Task: estimate the LAK on r2SCAN geometries result for an O atom (neighbours Ga at 1.82 Å (which has 4 O), Ga at 1.86 Å (4 O), In at 2.42 Å (5 O); 2.65 Å from the defect) at an O vacancy holding one H (charge -1; as H on metal; the missing O was bonded to 2 In, 1 Ga and 1 Zn; nearest metals Zn at 1.9 Å, In at 2.3 Å, In at 2.3 Å, Ga at 2.5 Å and In at 3.4 Å) in non-crystalline In–Ga–Zn oxide with [In]:[Ga]:[Zn] = 1:2:1 (remark: such values missed their lab check; a learned potential made the glass; it may ionize in a larger cell; metals trap two of the electrons, and in HSE06 such forms are almost never as stable as charge +1).
Answer: quadrupole coupling C_Q of ¹⁷O 5.08 MHz and field-gradient asymmetry η 0.57

Task: estimate the r2SCAN meta-GGA result for a Ga atom (bonded to 4 O; 3.74 Å from the defect) at an O vacancy holding two H (charge 0; as two H on metals; the missing O was bonded to 2 In, 1 Ga and 1 Zn; nearest metals In at 2.0 Å, In at 2.2 Å, Ga at 2.3 Å, Zn at 2.8 Å and Ga at 3.3 Å) in non-crystalline In–Ga–Zn oxide with [In]:[Ga]:[Zn] = 3:1:2 (remark: not checked against measurements; a learned potential made the glass; includes a lasting rearrangement of the glass; with the core hole its sign may differ).
Answer: initial-state Ga 1s binding-energy shift (relative to its element's mean in the defect-free film) 0.21 eV and initial-state Ga 1s binding-energy shift (relative to the same atom without the defect) 0.04 eV

Task: estimate the binary-encounter-Bethe (BEB) theory on G0W0 levels//ωB97X-D3(BJ) result for gaseous TeH(NCO) (name: hydrido(isocyanato)tellurium) (remark: not checked against measurements).
Answer: electron energy at the peak of the ionization cross section 72 eV

Q: What does RPBE give for a 3-atom Fe cluster on bare W-terminated WC(0001) (most stable structure located, not reacted with the substrate) (remark: the same calculation in r2SCAN+rVV10 missed its lab check)?
A: The binding energy per atom against isolated adatoms (positive if bound) is 0.16 eV, the energy to detach one atom as an isolated adatom is 0.30 eV, the energy per atom relative to the bulk metal is 0.40 eV and the binding energy per atom against free atoms (positive if bound) is 3.87 eV.

Task: estimate the result of a mean-field microkinetic model on RPBE//rev-vdW-DF2 (worse than guessing on published processes) for thermal ALD of Cu on Cu(111) with an Cu(hfac)(cod) half-cycle followed by a CH₃CH(CH₃)OH half-cycle (doses: 10 Pa for 2 s then 100 Pa for 10 s, with 5 s purges, cod: 1,5-cyclooctadiene, hfac: hexafluoroacetylacetonate) (remark: this model missed its lab check; the precursor already loosens a ligand as it lands; the model has no sink for the precursor's carbon, so any that stays limits growth; no growth of Cu; that may be false, as this functional puts deposition too far uphill).
Answer: net Cu growth per cycle (100 °C) 0.00 atoms/nm², net Cu growth per cycle (200 °C) 0.00 atoms/nm², net Cu growth per cycle (300 °C) 0.00 atoms/nm² and net Cu growth per cycle (400 °C) 0.00 atoms/nm²

Q: What does r2SCAN+rVV10//rev-vdW-DF2 give for the surface dissociation step SiF₂CH₃* + * → SiFCH₃* + F* on Co/Si-terminated CoSi₂(110) (remark: not checked against measurements)?
A: The reaction energy (each species adsorbed separately) is 0.24 eV.

Q: What does transition-state theory on r2SCAN+rVV10 give for the reaction Mg-O + H2 → Mg-H + H-O of one molecule with one Mg-O bond in non-crystalline MgSiO₃ (one Mg–O bond (2.01 Å, chosen for a low saddle-point energy), Mg under attack 4-fold coordinated by O, leaving O shared by 1 Si and 3 Mg at 88°, 91° and 122° to the bond) (remark: not checked against measurements; a learned potential made the glass; other bonds change too; may be several orders of magnitude too high; the search is unsure in glasses with a metal; rough, as the saddle's unstable mode wasn't resolved; a higher saddle may lie on the way; no tunnelling or back reaction)?
A: The log10 of the rate constant in s⁻¹ (once the molecule is beside the bond, 25 °C) is -1.7.

Task: estimate the r2SCAN+rVV10 result for an O atom (bonded to Mo) of intact adsorbed MoO2Cl2 on uncovered (100) face of Si₀.₅Ge₀.₅, reconstructed into asymmetric dimers with primitive (2×2) periodicity (areal coverage of 0.82 per square nanometer) (remark: one random arrangement of the alloy; at best metastable, as a reacted form is lower).
Answer: bond length O-Mo 1.66 Å and height above the adsorbate-free surface's top heavy atom 2.6 Å

Q: What does r2SCAN+rVV10 give for the band of the C-H stretch of CH3 bonded to three Mo (one mode per cell) at the reacting site before the step Me* → CH2* + H* (earlier: Me is adsorbed alone) on clean Mo(110) (supercell cross-section 1.1 nm²) (remark: such values missed their lab check in r2SCAN+rVV10)?
A: The harmonic wavenumber is 2888 cm-1, the anharmonic wavenumber (Morse estimate) is 2734 cm-1 and the harmonic wavenumber with D in place of H is 2125 cm-1.

Task: estimate the PW6B95-D3(BJ) on a saddle from the learned potential OrbMol-v2 result for the formation of Mo(NH₂)₂I₄ from MoI₄ and N₂H₄ by gas-phase oxidative addition (remark: not checked against measurements; DFT didn't confirm this saddle).
Answer: transition-state electronic energy relative to the separated reactants (singlet path, step 2 of 2) 64.4 kJ/mol

Q: What does HSE06 on r2SCAN geometries give for an O atom (bonded to 2 In and 1 Ga; 3.85 Å from the defect) at an O vacancy (charge 0; the missing O was bonded to 2 In and 2 Ga; nearest metals Ga at 1.0 Å, Ga at 2.2 Å, In at 2.2 Å, In at 2.8 Å and Ga at 3.2 Å) in amorphous indium gallium oxide with an atomic In:Ga ratio of 1:5 (remark: such values missed their lab check; a learned potential made the glass)?
A: The quadrupole coupling C_Q of ¹⁷O is 4.50 MHz.

Task: estimate the CCSD(T)//ωB97X-D3(BJ) result for the gas-phase dissociative ionization e⁻ + AlMe2(OSiMe3) → AlMe2⁺ + OSiMe3 + 2 e⁻ (remark: not checked against measurements).
Answer: thermochemical threshold energy at 0 K 12.17 eV

Task: estimate the RPBE+D4 result for W substituting for Sc at the coincidence interface of Al3Sc(111) with two sheets of graphene (one solute atom per 0.87 nm², matched at 3:16 surface cells, rotated by 30°, graphene strained by 1.8% and 1.8%) (remark: not checked against measurements; an idealized interface, with no sites tried inside the graphene).
Answer: segregation energy from a substitutional site in bulk Al3Sc (negative if bound) (most stable site) -0.85 eV

Q: What does optB88-vdW//rev-vdW-DF2 give for the reaction H2* → 2 H* on Ir(111) precovered with 5.8 I per nm² (1.03 nm² cell) (remark: not checked against measurements; an adsorbed state may be short-lived; only a state on top of the layer, and a chemisorbed one may have been missed)?
A: The reaction energy (each species adsorbed separately) is -0.77 eV.

Q: What does rev-vdW-DF2 give for the F adatom on freestanding monolayer 2H-WS₂ under 2% biaxial tensile strain (remark: not checked against measurements)?
A: The formation energy when neutral (from F2 gas) is -0.51 eV.

Q: What does RPBE//r2SCAN+rVV10 give for the removal of one surface atom as GeH3(g) on monolayer H-terminated Ge(111) (one H per top Ge atom) after uptake of a further 3.2 H atoms per nm² (1.25 nm^2 surface supercell) (remark: not checked against measurements; a rebuilt layer, which a real surface needn't reach; an upper bound)?
A: The removal energy (at the easiest site found, with any ligands taken from the surface) is 2.03 eV.